Task: estimate the EAM (force field) result for Fe2Co7Pt (P3m1).
Answer: elastic tensor component C44 56.92 GPa, ν_VRH 0.364, vL (polycrystal) 4.851 km s⁻¹, polycrystalline transverse sound velocity 2.241 km s⁻¹ and θD from elastic constants 332.5 K